Simulation summary

We ran B2GP-PLYP-D3(BJ)//ωB97X-D3(BJ) on the gas-phase dissociative ionization e⁻ + SiH2Me2 → SiH2Me + CH3⁺ + 2 e⁻ (remark: not checked against measurements) and found that its thermochemical threshold energy at 0 K is 13.52 eV.
When the gas-phase dissociative ionization e⁻ + ZrCpBr3 → ZrBr3 + Cp⁺ + 2 e⁻ is calculated with ωB97M-V//ωB97X-D3(BJ) (remark: not checked against measurements), the thermochemical threshold energy at 0 K is 12.57 eV.
When the dissociative attachment process e + TaHCl → Cl⁻ + TaH in the gas phase is calculated with CCSD(T)//ωB97X-D3(BJ) (remark: not checked against measurements; includes a large, rough spin-orbit shift; a ground state's spin is unsure), the thermochemical threshold energy at 0 K is 1.19 eV.
When the gas-phase dissociative electron attachment e⁻ + GeF(OH)2 → GeF(OH)⁻ + OH is calculated with B2GP-PLYP-D3(BJ)//ωB97X-D3(BJ) (remark: not checked against measurements), the thermochemical threshold energy at 0 K is 1.62 eV.
When the gas-phase dissociative ionization e⁻ + SiF(NMe2)3 → Si(NMe2)3⁺ + F + 2 e⁻ is calculated with ωB97M-V//ωB97X-D3(BJ) (remark: not checked against measurements), the thermochemical threshold energy at 0 K is 11.86 eV.
We ran PBE0-D3(BJ)//ωB97X-D3(BJ) on the gas-phase ion-pair formation e⁻ + Sn(hmds)2 → Sn(hmds)⁺ + hmds⁻ + e⁻ (hmds: bis(trimethylsilyl)amido) (remark: not checked against measurements) and found that its thermochemical threshold energy at 0 K is 6.53 eV.
When the gas-phase dissociative ionization e⁻ + MoO2Cl2(OMe2) → MoOCl2(OMe2) + O⁺ + 2 e⁻ is calculated with ωB97M-V//ωB97X-D3(BJ) (remark: not checked against measurements), the thermochemical threshold energy at 0 K is 19.13 eV.
We ran PBE0-D3(BJ)//ωB97X-D3(BJ) on the gas-phase dissociative electron attachment e⁻ + AlCl2(NMe3) → AlCl(NMe3) + Cl⁻ (remark: not checked against measurements) and found that its thermochemical threshold energy at 0 K is 0.34 eV.
We ran CCSD(T)//ωB97X-D3(BJ) on the gas-phase dissociative ionization e⁻ + AlH(vinyl) → AlH + C2H3⁺ + 2 e⁻ (remark: not checked against measurements) and found that its thermochemical threshold energy at 0 K is 10.92 eV.
We ran ωB97M-V//ωB97X-D3(BJ) on the dissociative attachment process e + SOI2 → O + SI2⁻ in the gas phase (remark: not checked against measurements) and found that its thermochemical threshold energy at 0 K is 1.57 eV.
We ran PBE0-D3(BJ)//ωB97X-D3(BJ) on the gas-phase dissociative ionization e⁻ + ZnMe(nBu) → ZnMe + nBu⁺ (rearranged) + 2 e⁻ (remark: not checked against measurements) and found that its thermochemical threshold energy at 0 K is 9.83 eV.
When the gas-phase dissociative ionization e⁻ + InH3(NMe3) → InH3⁺ (as loosely held pieces) + NMe3 + 2 e⁻ is calculated with CCSD(T)//ωB97X-D3(BJ) (remark: not checked against measurements), the thermochemical threshold energy at 0 K is 10.62 eV.